At the hybrid DFT (HSE06) level, ScAgZnAl (space group No. 216) shows a formation energy of -0.33 eV/atom.

At the r2SCAN+SOC level, BaAgSi3 (space group No. 107) shows a formation energy of -0.20 eV/atom.

According to rev-vdW-DF2, In4NP3 (space group No. 160) (remark: doubtful: it includes the strain energy of another functional's geometry) has a formation energy of -0.03 eV/atom.

At the hybrid DFT (HSE06) level, CsLiZnF6 (space group No. 149) shows a formation energy of -1.86 eV/atom.

At the DFT-LDA level, Zr6PdSb (space group Pm-3) (remark: doubtful: it includes the strain energy of another functional's geometry) shows a formation energy of -0.42 eV/atom.

At the DFT (PBEsol) level, CaF2 (space group Pnnm) shows a formation energy of -3.90 eV/atom. Experimentally, CaF2 (fluorite, Fm-3m) has a formation enthalpy of -1219.6 kJ/mol (298.15 K).

According to SOGGA, Sc3Zr (space group No. 221) has a formation energy of 0.04 eV/atom.

At the DFT (PBEsol) level, Mg2Co3As (space group No. 166) shows a formation energy of -0.20 eV/atom.

At the MS0 level, La3Hg2 (space group No. 139) shows a formation energy of -0.53 eV/atom.

At the DFT (r2SCAN) level, D022 MoNi3 shows a formation energy of -0.03 eV/atom.

At the hybrid DFT (HSE06) level, Nb2HfC3 (space group No. 71) shows a formation energy of -0.83 eV/atom.

According to DFT (r2SCAN), AlRhF6 (space group No. 148) has a formation energy of -2.82 eV/atom.

At the DFT (PBEsol) level, BaPtO3 (space group P63mc) shows a formation energy of -1.61 eV/atom.

According to DFT (PBEsol), CaCo3SnGe (space group No. 187) has a formation energy of -0.20 eV/atom.

At the DFT (PBEsol) level, Pt2Ni2GeSi (space group No. 99) shows a formation energy of -0.56 eV/atom.

At the r2SCAN+SOC level, LaYIn2S6 (space group No. 31) shows a formation energy of -1.61 eV/atom.

At the hybrid DFT (HSE06) level, ordered Zr0.75Hf0.25Si (space group No. 6) shows a formation energy of -1.00 eV/atom.

According to PET-OMAD-S (machine-learned potential), CuAl2-type RhZr2 has a formation energy of -0.57 eV/atom.

According to PET-MAD-S 1.6 (machine-learned potential), Ba2SrPbTeS3 (space group No. 6) has a formation energy of -1.92 eV/atom.

At the PET-OMAD-S (machine-learned potential) level, MgPd2Al (space group No. 225) shows a formation energy of -0.82 eV/atom.

At the hybrid DFT (HSE06) level, In2Ga2NAs3 (space group No. 160) (remark: doubtful: it includes the strain energy of another functional's geometry) shows a formation energy of -0.02 eV/atom.

According to MACE-MPA-0 (machine-learned potential), Ti3C2 (space group R-3c) has a formation energy of -0.75 eV/atom.

At the WC level, HfVAl (space group P4/nmm) (remark: doubtful: it includes the strain energy of another functional's geometry) shows a formation energy of -0.18 eV/atom.

At the r2SCAN+D3(BJ)-ATM level, Bi2ScO4F (space group C2/m) shows a formation energy of -2.29 eV/atom.

According to hybrid DFT (HSE06), HfPt4Se9Te (space group No. 156) (remark: doubtful: it includes the strain energy of another functional's geometry) has a formation energy of -0.63 eV/atom.

At the DFT (PBEsol) level, Ba2V2O7 (space group C2/m) shows a formation energy of -2.81 eV/atom.

At the DFT (PBEsol) level, Zn5Tl2S8 (space group No. 119) shows a formation energy of -0.57 eV/atom.

At the DFT (PBEsol) level, ScNaSSe (space group No. 160) shows a formation energy of -1.59 eV/atom.

At the SevenNet-l3i5 (machine-learned potential) level, Ti4AlC2Se (space group No. 187) shows a formation energy of -0.93 eV/atom.

According to hybrid DFT (HSE06), La2YScO6 (space group R3) has a formation energy of -3.56 eV/atom.

At the DFT (PBEsol) level, Pt2Cu3 (space group R-3m) shows a formation energy of -0.11 eV/atom.

According to DFT (PBEsol), Ti2Au (space group No. 140) has a formation energy of -0.18 eV/atom.